Calculated properties

Calculations on the reaction Ti(cyclo[CCHCHCHCH])Cl3* → TiCl3* + cyclo[CCHCHCHCH]* on Si-terminated C54-TiSi2(111) with r2SCAN+rVV10//rev-vdW-DF2 (remark: this method puts whole depositions too far uphill; the surface itself rearranges) yield a reaction energy relative to isolated adsorbed species, without coadsorbate interactions of 0.52 eV. With rev-vdW-DF2//r2SCAN+rVV10, we obtain for the removal of one surface atom as GeBr(g) on initially bare Si0.5Ge0.5(100), with buckled dimers (p(2×2)), after adsorbing 4.9 Br per nm² (1.23 nm^2 surface supercell) (remark: not checked against measurements; an upper bound; one random arrangement of the alloy) a removal energy at the easiest site found, with any ligands taken from the surface of 4.31 eV. Calculations on the fifth intermediate in the aqueous cleavage of the Si-N bond of Si(NH2)3-NHSi(CH3)3 (a cluster model of SiCN) by H3PO4 (3 further explicit waters, etchant at 1 mol/L, associative path; at this point: adduct) with ωB97M-V/SMD//B3LYP-D4 yield a WBI of the Si–N bond to the leaving group of 0.85, a partial charge on the central Si from IAO population analysis of 1.75 e, an IAO partial charge of the leaving nitrogen atom of -1.16 e and a Wiberg bond index of the newly formed Si–O bond of 0.78. With r2SCAN+rVV10, we obtain for the etch step *OH + *OH → *O + H2O(g) (H2O forming from OH and a neighbouring OH; once the site has reacted with 2 HCl) on uncovered MgO (100) crystal face (supercell cross-section 1.41 nm²) (remark: not checked against measurements; includes a rearrangement after desorption) a desorption energy E_des of the volatile product of -0.05 eV.